Simulation summary

compound, space group, case, method, remark, result
bulk InF3 crystal, R-3c, etch reaction InF3(s) + 2 PEt3(g) → InF3(PEt3)2(g), rev-vdW-DF2//r2SCAN+rVV10, only r2SCAN+rVV10 has a lab check's verdict, overall reaction energy per atom removed 0.15 eV
amorphous GaZnO_x (Ga/Zn = 1/5), -, "O atom (bonded to 2 Ga and 1 Zn; 2.86 Å from the defect) at an O vacancy (charge +2; the missing O was bonded to 1 Ga and 3 Zn; nearest metals Zn at 2.2 Å, Zn at 2.4 Å, Zn at 2.8 Å, Ga at 2.9 Å and Ga at 3.1 Å)", LAK on r2SCAN geometries, "such values missed their lab check; a learned potential made the glass; includes a lasting rearrangement of the glass; the sign means little, as η is near 1", ¹⁷O quadrupolar coupling constant C_Q 4.58 MHz
amorphous oxide with a metal composition of In:Ga:Zn = 1:1:4, -, "Ga atom (bonded to 4 O; 3.60 Å from the defect) at an O vacancy (charge 0; the missing O was bonded to 2 In and 2 Zn; nearest metals In at 1.5 Å, Zn at 1.8 Å, Zn at 2.2 Å, Ga at 3.0 Å and In at 3.1 Å)", r²SCAN, such values missed their lab check; a learned potential made the glass, ⁷¹Ga NMR quadrupolar coupling parameter C_Q -26.0 MHz; η_Q 0.42
amorphous In-Ga-Zn oxide (In:Ga:Zn = 1:2:1), -, "O atom (bonded to 2 In and 2 Ga; 2.67 Å from the defect) at interstitial H (charge -1; as a hydroxyl; nearest metals In at 2.6 Å, In at 2.6 Å, Ga at 2.7 Å, Ga at 2.8 Å and Ga at 3.0 Å)", r²SCAN, "such values missed their lab check; a learned potential made the glass; metals trap two of the electrons, and in HSE06 such forms are almost never as stable as charge +1; includes a lasting rearrangement of the glass", ¹⁷O quadrupolar coupling constant C_Q -3.96 MHz; η_Q 0.89
"OH-terminated m-HfO2(-111) (terminal OH: 2.3 nm⁻², bridging OH: 2.3 nm⁻²)", -, "Cl atom (bonded to Si; accepting an H bond from O) of intact adsorbed SiMe2Cl2, coverage 0.76 per nm²", r2SCAN ΔSCF on r2SCAN+rVV10 geometries, "its lab check passed, but had no case like this; partly dissociated, with a bond stretched by over 18%; at best metastable, as a reacted form is lower", "E_B(Cl 2p3/2) (adsorbate-free surface E_vac = 0, calibrated to one experimental line) 204.12 eV"
ferroelectric lithium metatantalate, No. 161, substitutional Pb on the Li site, HSE06, "spin-orbit coupling matters here, and is left out; the host's gap is unsure", (3+/+) transition level above the valence band 2.55 eV; (3+/+) transition level below the conduction band 2.88 eV
α-cristobalite SiO2(101) slab bearing 4.9 single silanols (≡Si-OH) per square nanometer of surface, -, "band of the Si-O stretch of OH bonded to Si (one mode per cell) at the reacting site after the step O-SiMe3* + GaMe3 → O-GaMe2* + SiMe4 (earlier: SiMe3(NMe2) binds at O-H and loses NMe2 as HNMe2), 1.6 nm² cell", r2SCAN+rVV10, the product may have lower forms, "mean bond length ⟨r⟩ of the stretching bonds 1.627 angstrom; k_∥ (Cartesian, interatomic, along the bond) 26.4 eV/Å²; contrib. of named motion to band 79 %"
"HfSSe (Se/Hf/S, bottom to top) atop monolayer HfS2, AbC AcB stacking", -, "sites lettered from the bottom, anions in capitals, strained to a common lattice", LDA, not checked against measurements, valence band edge referenced to the upper vacuum level -5.708 eV; conduction band minimum relative to the top vacuum level -5.320 eV
gaseous Hf(CF3)(NMe2)3⁻, -, "doublet, anion of: tris(dimethylamido)(trifluoromethyl)hafnium", ωB97X-D3(BJ), the ion is at best metastable, max. bond angle N-Hf-N 126 deg
wurtzite zinc(II) oxide, No. 186, "substitutional Si on the Zn site paired with substitutional Mg on the Zn site, charge +2, Cs symmetry, local vibrational mode: the 3rd highest of 9 found about its light atoms", PBEsol at r2SCAN's lattice, "its lab check passed, but had no case like this; further local modes may be missing", harmonic vibrational frequency 800 cm^-1
diamond (carbon), -, "Se substitutional, charge -1, spin 1/2, about Cs symmetry, nucleus: C with 4 C at 1.53 to 1.59 Å, 2.7 Å from the atom with the most spin, mean of 2 alike", HSE06, this charge is never the stable one; probably depends on the cell's size, isotropic ¹³C hyperfine coupling constant 71.6 MHz; dipolar ¹³C hyperfine coupling constant T (A∥ = a_iso + 2T) 0.41 MHz; N↑ − N↓ in the atom's Voronoi cell 0.015 electrons; s-projected spin magnetization within the atom's PAW sphere 0.009 electrons; integrated p spin density inside the atomic PAW sphere 0.003 electrons
single Cr adatom on 1L-MoSe2, -, -, r2SCAN+rVV10, this method missed its lab check on barriers, E_a for hopping along the fast-diffusion direction 0.222 eV
clean p(2×2)-reconstructed Si0.5Ge0.5(100) surface with asymmetric dimers, -, "C atom (in C2H5Zn; bonded to 3 H and C) of reacted ZnEt2 (split into C2H5Zn (on Ge) and C2H5 (on Si)), coverage 0.82 per nm²", r2SCAN+rVV10, one random arrangement of the alloy; other products may be lower, "min. C-H bond distance 1.09 angstrom; largest bonded C–H distance 1.10 angstrom; bonded C–C distance 1.53 angstrom; height along the surface normal, measured from the adsorbate-free slab's topmost heavy atom 2.2 angstrom"
gas-phase dissociative ionization e⁻ + Ta(NEt)Br3 → Ta(NEt)Br2 + Br⁺ + 2 e⁻, -, -, CCSD(T)//ωB97X-D3(BJ), not checked against measurements, thermochemical threshold E_th(0 K) 15.88 eV
amorphous InGaO_x (In/Ga = 1/5), -, "Ga atom (bonded to 4 O; 3.38 Å from the defect) at an O vacancy with two H 4.0 and 5.8 Å away (charge +2; as one H on metal and a hydroxyl; the missing O was bonded to 3 Ga; the metals nearest to the vacant site are Ga at 2.1 Å, Ga at 2.2 Å, Ga at 2.6 Å, Ga at 2.8 Å and Ga at 3.0 Å)", r²SCAN, such values missed their lab check; a learned potential made the glass; includes a lasting rearrangement of the glass, ⁷¹Ga NMR quadrupolar coupling parameter C_Q 12.2 MHz; η_Q 0.78
aqueous [Hf(C7H3NO4)(OH)2(H2O)2], -, "pentagonal bipyramidal, singlet, ligand bound by 2 carboxyl O and 1 ring N; ligand, in any protonation state: dipicolinate", B3LYP-D4/C-PCM with 12 explicit outer waters, -, average bond distance between Hf and the carboxyl O of the ligand 2.208 angstrom; avg. d(Hf–N_ring) 2.358 angstrom; mean Hf–OH bond distance 2.046 angstrom; average Hf–O_w bond distance 2.228 angstrom; number of H-bonds donated to outer-shell waters 5; number of solute–outer water hydrogen bonds with the solute as acceptor 5
monoclinic ZrO2, P21/c, "Pb on Zr's site, net spin 1 μB at charge +1 and 0 μB at charge 0", HSE06, such energies were too low in their lab check, "vertical PL energy, conduction band electron captured by the defect at q = +1 3.47 eV"
amorphous In-Ga-Zn oxide (In:Ga:Zn = 1:3:2), -, "Zn atom (bonded to 4 O; 3.26 Å from the defect) at an O vacancy (charge +2; the missing O was bonded to 1 In and 2 Ga; nearest metals Ga at 2.4 Å, In at 2.5 Å, Ga at 2.5 Å, Zn at 2.9 Å and Zn at 3.3 Å)", HSE06 on r2SCAN geometries, such values missed their lab check; a learned potential made the glass, QCC C_Q for Zn-67 19.9 MHz
amorphous InGaZnO4 with 6.9 OH/nm², -, "band of the Ga-O stretch of OH bonded to Ga (one mode per cell) at the reacting site before the step O-Si(SiCl3)Cl2* + H2O → O-Si(SiCl3)Cl(OH)* + HCl (earlier: Si2Cl6 binds at O-H and loses Cl as HCl; SiCl3 = trichlorosilyl), 1.2 nm² cell", PBEsol, "one small patch, and a learned potential made the glass", mean bond length ⟨r⟩ of the stretching bonds 1.827 angstrom
a bilayer of ZrSSe (S-Zr-Se from the bottom) on SnSe2 in AbC BaC stacking, -, "sites lettered from the bottom, anions in capitals, strained to a common lattice", rev-vdW-DF2 with spin-orbit coupling, not checked against measurements, VB edge position at Γ relative to E_vac on the upper side -5.986 eV; wavefunction weight on layer 1 from the bottom at the valence band edge E_v 74 %; wavefunction weight on layer 2 from the bottom at the valence band edge E_v 26 %; energy of the conduction band bottom at M with the top-side vacuum level set to zero -5.467 eV; fraction of the CBM probability density in layer 1 from the bottom 91 %; fraction of the CBM probability density in layer 2 from the bottom 9 %
cubic gallium(III) phosphide, -, "substitutional Au on the Ga site, charge +1, spin 3/2, about Td symmetry, nucleus: Ga with 4 P at 2.36 Å, 6.67 Å from the atom with the most spin, mean of 12 alike", r2SCAN on HSE06 geometries, the ground state is unsure, N↑ − N↓ in the atom's Voronoi cell -0.001 electrons
the reaction MoI4* → MoI3* + I* on Si-terminated Mo3Si(110) precovered with 7.4 Cl per nm², -, 1.35 nm² cell, r2SCAN+rVV10//rev-vdW-DF2, "the same calculation in rev-vdW-DF2 missed its lab check on clean surfaces' barriers; the layer rearranges into a higher form than its reference, and a lower one may exist", activation energy from the adsorbed reactant 0.26 eV
CH3NH2* → CH2NH2* + H* step on a θ-CuAl2(101) slab with mixed Al/Cu termination, -, -, RPBE//rev-vdW-DF2, -, activation energy from the adsorbed reactant 1.84 eV; transition-state energy relative to the gas-phase reactant 1.27 eV
bare hexagonal La2O3(0001), -, "etch step *La + *OH + HBr(g) → *La-Br + H2O(g) (HBr turning OH into H2O; once the site has reacted with 1 HBr), 1.20 nm² cell", r2SCAN+rVV10, -, "highest occupied level of the slab relative to the vacuum level before reaction -6.19 eV; slab conduction band minimum (CBM) including surface states, relative to vacuum, before reaction -1.93 eV; highest occupied energy level of the slab relative to vacuum after the reaction step and removal of any gaseous product -6.49 eV; bottom of the slab's unoccupied states relative to vacuum at the end of the step, with any evolved gas removed -2.42 eV"